Computed values

At the DFT-HSE06 level, ordered Ga₀.₂₅Al₀.₇₅As₀.₇₅Sb₀.₂₅(11-20) surface (P3m1, no. 156) (d_slab = 8.2 Å) shows a calculated Eg of 1.93 eV.
According to r2SCAN+D3(BJ), Ta₂BSe₂ (R-3m, no. 166) has a calculated Eg of 0.00 eV.